Computed values

| compound | space group | case | theory | remark | result |
|---|---|---|---|---|---|
| hydroxylated α-Al2O3(0001), with 15.3 bridging OH per nm² | - | gain peak (mostly the O-H stretch of weakly hydrogen-bonded OH bonded to two Al) in the infrared difference spectrum (after less before, reacting groups only, field normal to the surface, 20 cm-1 line width) of the step O-H* + O-MoF5* → (O)2MoF4* + HF (earlier: MoF6 binds at O-H and loses F as HF), 1.4 nm² cell | r2SCAN+rVV10 | such values missed their lab check in r2SCAN+rVV10; the product may have lower forms | harmonic frequency ω 3808 1/cm |
| monoclinic hafnium oxide | - | C_O-Lu_Hf, charge +3, at a 3-fold site of O, C1 symmetry, local vibrational mode: the 3rd highest of 3, mostly of atoms other than the defect's C | HSE06 at r2SCAN's lattice | its lab check passed, but had no case like this; the structure may be metastable in r2SCAN; may lie within the host's longitudinal optical band | harmonic frequency ω 860 1/cm |
| C-type yttrium oxide | - | Si_Y-Va_Y, charge -2, C1 symmetry, local vibrational mode: the highest of 4, mainly a stretch of O-Si | HSE06 at r2SCAN's lattice | its lab check passed, but had no case like this | harmonic frequency ω 877 1/cm |
| H:Si(001)-2×1 | - | loss peak (mostly the Ge-H stretch of GeH bonded to Ge and two Si) in the infrared difference spectrum (after less before, reacting groups only, field normal to the surface, 20 cm-1 line width) of the step BH3(g) + H* → BH2* + H2(g) (at a surface Ge atom next to Ge), cell area 2.4 nm² | r2SCAN+rVV10 | the product may have lower forms | harmonic frequency ω 2077 1/cm |
| amorphous SiO2 with 4.1 OH per nm² | - | band of the rock of CH3 bonded to N (mixed with the antisymmetric Si-O stretch of O bonded to two Si; the 3rd highest in wavenumber of 6 such; 6 modes per cell) at the reacting site after the step O-H* + SiMe2(NMe2)2 → O-SiMe(NMe2)2* + CH4, 1.5 nm² cell | rev-vdW-DF2 | such values missed their lab check in r2SCAN+rVV10; one small patch, and a learned potential made the glass; the product may have lower forms | intensity-weighted mean harmonic frequency 1123 1/cm |
| β-Si3N4(0001) covered with NH2 (6.0 nm⁻²) and NH (6.0 nm⁻²) | - | band of the antisymmetric Mo-C stretch of C bonded to Mo and O (mixed with the skeletal bend at C bonded to Mo and O; 2 modes per cell) at the reacting site after the step Mo(CO)6 → Mo(CO)5* + CO, cell area 1.5 nm² | DFT-PBEsol | such values missed their lab check in r2SCAN+rVV10; the product may have lower forms | intensity-weighted mean harmonic frequency 421 1/cm |
| 2H-MoS2 | P63/mmc | F on S's site next to interstitial H, 2H polytype, at the measured lattice, charge 0, Cs symmetry, local vibrational mode: the 2nd highest of 3 | DFT-PBEsol | - | harmonic frequency ω 780 1/cm |
| w-aluminum nitride | - | H_i-N_i, charge 0, C1 symmetry, local vibrational mode: the highest of 4, mainly a stretch of N-H | RPBE at r2SCAN's lattice | - | harmonic frequency ω 3191 1/cm |
| wurtzite gallium nitride | P63mc | Zn_Ga-H_i, charge 0, C3v symmetry, local vibrational mode: the 2nd highest of 3, 2-fold degenerate | HSE06 at r2SCAN's lattice | may lie within the host's longitudinal optical band | harmonic frequency ω 759 1/cm |
| dimerized Ge(100)-(2×1) slab with one Ge–OH and one Ge–H bond per dimer (all Ge–OH on the same side of the row) | - | band of the Hf-O stretch of O bonded to Ge and Hf (mixed with the Ge-O stretch of O bonded to Ge and Hf; one mode per cell) at the reacting site after the step O-H* + HfCl4 → O-HfCl3* + HCl, cell area 1.3 nm² | rev-vdW-DF2 | the product may have lower forms | harmonic frequency ω 761 1/cm |
| m-zirconia | - | N_O-H_i, charge +2, at a 3-fold site of O, C1 symmetry, local vibrational mode: the highest of 3, mainly a stretch of N-H | PBEsol at r2SCAN's lattice | - | harmonic frequency ω 3230 1/cm |
| clean Si0.75Ge0.25(001)-2×1 | - | band of the Ge-H stretch of GeH3 bonded to Si (one mode per cell) at the reacting site after the step GeH4(g) → GeH3* + H* (at the two atoms of one dimer (bare Si and bare Si)), 2.4 nm² cell | r2SCAN+rVV10 | the product may have lower forms | harmonic frequency ω 2134 1/cm; ν_anh (Morse estimate) 2057 1/cm; harmonic wavenumber ν̃ of the deuterated analogue (D instead of H) 1520 1/cm |
| gaseous Ge(NH2)⁻ | - | triplet, anion of: amidogermanium | ωB97X-D3(BJ) | - | harmonic vibrational wavenumber (mode 1 of 6, in increasing order) 508 1/cm; harmonic vibrational wavenumber (mode 2 of 6, in increasing order) 575 1/cm; harmonic vibrational wavenumber (mode 3 of 6, in increasing order) 740 1/cm; harmonic vibrational wavenumber (mode 4 of 6, in increasing order) 1557 1/cm; harmonic vibrational wavenumber (mode 5 of 6, in increasing order) 3501 1/cm; harmonic vibrational wavenumber (mode 6 of 6, in increasing order) 3588 1/cm |
| HfZrO4 | Pc | Ti on Hf's site next to interstitial H, polar orthorhombic phase, Hf and Zr in alternate (001) planes, charge +1, C1 symmetry, local vibrational mode: the 2nd highest of 2, a bend or wag of H across its bond to O | DFT-r2SCAN | - | harmonic frequency ω 927 1/cm; harmonic vibrational frequency with ¹⁸O substituted for ¹⁶O at an O site 0.97 Å from the defect H atom 926 1/cm |
| gaseous CaBr2⁻ | - | doublet, anion of: calcium dibromide | ωB97X-D3(BJ) | - | harmonic vibrational wavenumber (mode 1 of 3, in increasing order) 50 1/cm; harmonic vibrational wavenumber (mode 2 of 3, in increasing order) 212 1/cm; harmonic vibrational wavenumber (mode 3 of 3, in increasing order) 282 1/cm |
| gaseous TaO(OH)⁻ | - | doublet, anion of: hydroxooxotantalum | ωB97X-D3(BJ) | - | harmonic vibrational wavenumber (mode 1 of 6, in increasing order) 136 1/cm; harmonic vibrational wavenumber (mode 2 of 6, in increasing order) 221 1/cm; harmonic vibrational wavenumber (mode 3 of 6, in increasing order) 486 1/cm; harmonic vibrational wavenumber (mode 4 of 6, in increasing order) 601 1/cm; harmonic vibrational wavenumber (mode 5 of 6, in increasing order) 946 1/cm; harmonic vibrational wavenumber (mode 6 of 6, in increasing order) 3959 1/cm |